monoclinic Zn₅Ni₂₄VO₃₀ [C2/m, monoclinic] | r²SCAN+U | formation energy from the elements: -1.32 eV per atom
orthorhombic Pb₄TeBr₆ [Imm2, orthorhombic] | r²SCAN+rVV10 | formation energy from the elements: -0.92 eV per atom
orthorhombic Cs₂HgSe₂ [Pbam, orthorhombic] | r²SCAN+rVV10 | formation energy from the elements: -1.05 eV per atom
orthorhombic W₂Si [Fddd, orthorhombic] | r2SCAN | formation energy from the elements: -0.15 eV per atom
ZnPt2Ru3O12 [P-421m] | r2SCAN | formation energy from the elements: -1.00 eV per atom
Mg5Ta4O15 [P1] | r2SCAN | formation energy from the elements: -3.04 eV per atom
orthorhombic Sc₃HfSn₈ [C222, orthorhombic] | r2SCAN | formation energy from the elements: -0.38 eV per atom
orthorhombic CsTaMoSe₂S₂ [Pmm2, orthorhombic], without spin polarization | r²SCAN+rVV10 | formation energy from the elements: -1.19 eV per atom